Simulation summary

ferroelectric lithium niobate [R3c, no. 161] / HSE06 / calculated band gap: 5.03 eV; vs experimental value: band gap = 4.0 eV (trigonal)
Zr3Cu4Ga2 [C2/m, no. 12] / r2SCAN / zirconium 4d occupation number per atom: 3.1 / occupied Zr 4d band centre relative to E_F: -2.12 eV / copper 3d occupation number per atom: 9.6 / occupied Cu 3d band centre relative to E_F: -3.31 eV / gallium 4s occupation number per atom: 1.2 / occupied Ga 4s band centre relative to E_F: -6.83 eV
Mg2PdGa6 [C2/m, no. 12] / r2SCAN / calculated band gap: 0.00 eV
Y2RuAu [Fm-3m, no. 225] / r2SCAN / imaginary part of the interband dielectric function at 0.5 eV: 47 / imaginary part of the interband dielectric function at 0.75 eV: 38 / imaginary part of the interband dielectric function at 1 eV: 36 / imaginary part of the interband dielectric function at 1.25 eV: 19 / imaginary part of the interband dielectric function at 1.5 eV: 15 / imaginary part of the interband dielectric function at 2 eV: 12
Ca2TiO(PO4)2 [Cc] / r2SCAN / second-order elastic constant C11: 205 GPa / second-order elastic constant C12: 67.1 GPa / second-order elastic constant C13: 72.2 GPa / second-order elastic constant C22: 219 GPa / second-order elastic constant C23: 83.4 GPa / second-order elastic constant C33: 128 GPa
Mg5IrPd4 [P4/mmm, no. 123] / r2SCAN / imaginary part of the interband dielectric function at 0.5 eV: 65 / imaginary part of the interband dielectric function at 0.75 eV: 40 / imaginary part of the interband dielectric function at 1 eV: 29 / imaginary part of the interband dielectric function at 1.25 eV: 20 / imaginary part of the interband dielectric function at 1.5 eV: 16 / imaginary part of the interband dielectric function at 2 eV: 10
Ni3Cr2Sb(PO4)6 [R3, no. 146] / r2SCAN+U / shear modulus μ: 50.8 GPa / Young modulus: 136 GPa / Poisson's ratio σ: 0.34 / mass density: 3.81 g/cc / hydrostatic bulk modulus: 139 GPa / universal anisotropy index (5G_V/G_R + K_V/K_R − 6): 0.12
Cs2CdNp2S6 [C2/m, no. 12] / r2SCAN+rVV10 / valence-band separation E_v1 − E_v2 within the VBM spin channel: 0.00 eV
La2Mg6In3 [P-62m, no. 189] / r2SCAN / main component V_zz of the EFG tensor at La: -3.69 ×10²¹ V/m² / EFG asymmetry (La): 0.00 / magnitude of e²qQ/h at the La site: 18.4 MHz / highest La NQR frequency: 3.93 MHz / main component V_zz of the EFG tensor at In: -6.99 ×10²¹ V/m² / EFG asymmetry (In): 0.34
Hf2ReRh [Fm-3m, no. 225] / r2SCAN / optical dielectric constant (real part, 633 nm): -1.8 / optical dielectric constant (imaginary part, 633 nm): 25
Sr4Ca4CuCo7O24 [Cm] / HSE06 / magnitude of the largest Co magnetic moment within atomic spheres: 2.64 μ_B / magnitude of the largest Cu magnetic moment within atomic spheres: 0.36 μ_B / magnitude of the largest O magnetic moment within atomic spheres: 0.20 μ_B
CuInHfSeS2 [Cmcm] / r2SCAN / linear pressure coefficient of E_g: 32.4 meV/GPa / calculated V(dE_g/dV): -1.20 eV / hydrostatic bulk modulus: 37.1 GPa
CsRbCdPb [P21/m] / r2SCAN / compression modulus: 12 GPa
Pt2Ga [P63/mmc] / r2SCAN / platinum 5d occupation number per atom: 9.0 / occupied Pt 5d band centre relative to E_F: -3.35 eV / gallium 4s occupation number per atom: 1.2 / occupied Ga 4s band centre relative to E_F: -7.58 eV / gallium 4p occupation number per atom: 2.2 / occupied Ga 4p band centre relative to E_F: -4.65 eV
CaMgZnF6 [P-31c, no. 163] / r2SCAN / linear pressure coefficient of E_g: 35.3 meV/GPa / calculated V(dE_g/dV): -2.86 eV / calculated direct-gap volume deformation potential a_V: -2.86 eV / hydrostatic bulk modulus: 81.2 GPa
BaLaCrTiO6 [F-43m] / r2SCAN+U shifted to the HSE06 gap / long-wavelength refractive index: 2.26 / high-frequency dielectric constant ε_∞: 5.12 / RI at 589 nm: 2.34 / Abbe value: 22 / direct-transition absorption onset at α = 1 × 10⁴ cm⁻¹: 4.08 eV / calculated absorption edge offset above E_g: 0.76 eV